DFT results

When a Hf atom (bonded to 6 O at 1.96 to 2.23 Å; 3.0 Å into the monoclinic HfO2(010) from the electrode's outer plane) in a stack of monoclinic HfO2(010) between TiN(001) electrodes with 7.5 more O per nm² is calculated with PBEsol ΔSCF on r2SCAN geometries (remark: atoms' shifts narrowly missed their lab check; one small model of the interface; the oxide's binding energies are probably too high), the Hf 4f XPS binding energy difference (solid vs. Fermi level minus gas-phase HfF₄ vs. vacuum level) is -8.96 eV.

When a Hf atom (bonded to 5 O at 2.02 to 2.33 Å and 1 Al at 2.99 Å; 2.6 Å into the monoclinic HfO2(001) from the electrode's outer plane) in a stack of monoclinic HfO2(001) between Ti3AlC(001) electrodes is calculated with LAK ΔSCF on r2SCAN geometries (remark: atoms' shifts narrowly missed their lab check; one small model of the interface; the stack's own moments are left out; a final state screened by an electron from the metal, up to 1 eV under the poorly screened one; the oxide's binding energies are probably too high), the Hf 4f XPS binding energy difference (solid vs. Fermi level minus gas-phase HfF₄ vs. vacuum level) is -8.69 eV.

When a Hf atom (bonded to 6 O at 2.01 to 2.16 Å; 3.4 Å into the amorphous HfO2 from the electrode's outer plane) in a stack of metal-insulator-metal stack (amorphous HfO₂, W(110) electrodes, O excess of 6.2 atoms/nm²) is calculated with PBEsol ΔSCF on r2SCAN geometries (remark: atoms' shifts narrowly missed their lab check; one small model of the interface; the stack has a lower, rebuilt form; a final state screened by an electron from the metal, up to 1 eV under the poorly screened one; the oxide's binding energies are probably too high), the Hf 4f XPS binding energy difference (solid vs. Fermi level minus gas-phase HfF₄ vs. vacuum level) is -8.34 eV.

When a Hf atom (bonded to 6 O at 2.02 to 2.24 Å and 1 C at 2.74 Å; 2.8 Å into the monoclinic HfO2(001) from the electrode's outer plane) in a stack of (001)-oriented monoclinic HfO₂ between (001)-oriented TaC electrodes is calculated with LAK ΔSCF on r2SCAN geometries (remark: atoms' shifts narrowly missed their lab check; one small model of the interface; a final state screened by an electron from the metal, up to 1 eV under the poorly screened one; the oxide's binding energies are probably too high), the Hf 4f XPS binding energy difference (solid vs. Fermi level minus gas-phase HfF₄ vs. vacuum level) is -8.12 eV.

When the mean line of the regular Hf atoms 3 to 5.5 Å from the metal in the monoclinic HfO2(010) in a stack of monoclinic HfO2(010) between Pt(111) electrodes is calculated with PBEsol ΔSCF on r2SCAN geometries (remark: one small model of the interface; the oxide's binding energies are probably too high), the Hf 4f XPS binding energy difference (solid vs. Fermi level minus gas-phase HfF₄ vs. vacuum level) is -8.86 eV.

We ran PBEsol ΔSCF on r2SCAN geometries on a Hf atom (bonded to 6 O at 2.02 to 2.45 Å and 1 Hf at 3.45 Å; 2.1 Å from the defect's centre; 3.6 Å into the amorphous HfO2 from the electrode's outer plane) at an O vacancy (4.5 Å into the amorphous HfO2 from the electrode's outer plane) in a stack of a-HfO₂/a-SiO₂ capacitor with TiN(001) top and bottom electrodes and an extra 1.7 O atoms per nm² (remark: atoms' shifts narrowly missed their lab check; one small model of the interface; a lower structure may be missing; the oxide's binding energies are probably too high) and found that its Hf 4f XPS binding energy difference (solid vs. Fermi level minus gas-phase HfF₄ vs. vacuum level) is -8.56 eV.

We ran PBEsol ΔSCF on r2SCAN geometries on a Hf atom (bonded to 5 O at 2.09 to 2.21 Å and 1 Ru at 2.69 Å; 2.5 Å into the amorphous HfO2 from the electrode's outer plane) in a stack of Ru/a-HfO₂/Ru junction with (0001)-oriented electrodes (remark: atoms' shifts narrowly missed their lab check; one small model of the interface; the stack has a lower, rebuilt form; the oxide's binding energies are probably too high) and found that its Hf 4f XPS binding energy difference (solid vs. Fermi level minus gas-phase HfF₄ vs. vacuum level) is -9.10 eV.

When a Hf atom (bonded to 5 O at 2.07 to 2.56 Å and 1 N at 2.14 Å; bonded to the added N; 2.7 Å into the orthorhombic Hf0.5Zr0.5O2 from the electrode's outer plane that the polarization points away from) at N on O's site (1.4 Å outside the electrode's outer plane that the polarization points away from) in a stack of orthorhombic Hf₀.₅Zr₀.₅O₂ slab between the (111) surfaces of two TiN electrodes is calculated with r2SCAN ΔSCF (remark: atoms' shifts narrowly missed their lab check; one small model of the interface; the stack's own moments are left out; a final state screened by an electron from the metal, up to 1 eV under the poorly screened one; the oxide's binding energies are probably too high), the Hf 4f XPS binding energy difference (solid vs. Fermi level minus gas-phase HfF₄ vs. vacuum level) is -9.10 eV.

When a Hf atom (bonded to 7 O at 2.08 to 2.27 Å; 3.1 Å into the monoclinic HfO2(010) from the electrode's outer plane) in a stack of monoclinic HfO2(010) between Mo(110) electrodes with 5.6 more O per nm² is calculated with PBEsol ΔSCF on r2SCAN geometries (remark: atoms' shifts narrowly missed their lab check; one small model of the interface; a final state screened by an electron from the metal, up to 1 eV under the poorly screened one; the oxide's binding energies are probably too high), the Hf 4f XPS binding energy difference (solid vs. Fermi level minus gas-phase HfF₄ vs. vacuum level) is -8.34 eV.